Simulation summary

When Al on Ga's site next to Mg on Ga's site in beta-Ga2O3 (C2/m) (charge 0, spin 1/2, on the Ga site with 6 O at a mean 2.00 Å and the Ga site with 6 O at a mean 2.00 Å, about C1 symmetry, nucleus: Ga with 4 O at 1.81 to 1.86 Å, 3.23 Å from the atom with the most spin) is calculated with DD-PBE0 on HSE06 geometries (remark: the isotropic part lacks core polarization), the isotropic ⁶⁹Ga hyperfine coupling a is -6.09 MHz and the axial ⁶⁹Ga hyperfine coupling b (A∥ = a + 2b) is 0.54 MHz.